| Compound | Symmetry | Case | Method | Remark | Result |
|---|---|---|---|---|---|
| Ba2RhPdSn4 | Amm2 | - | PET-OMat-S (machine-learned potential) | - | lowest q = 0 optical phonon frequency ν_opt (minus sign if imaginary) 50.58 1/cm |
| tetragonal BiBaSe₂F | P4/nmm | - | AM05 | - | calculated smallest valence-to-conduction band gap at the same k-point 0.684 eV |
| cubic Rh₇Au | Fm3̄m | ε_[110] = +1.2%, uniaxial | r²SCAN | - | electronic density of states near the Fermi level (within about 0.2 eV) 1.608 states/eV per atom; E_strained − E_unstrained 2.012 meV atom⁻¹; uniaxial normal stress (compression negative) 3.708 GPa |
| monoclinic GaCuBeSe₃ | Cc | - | optB86b-vdW | doubtful: it includes the strain energy of another functional's geometry | E_form -0.55 eV per atom |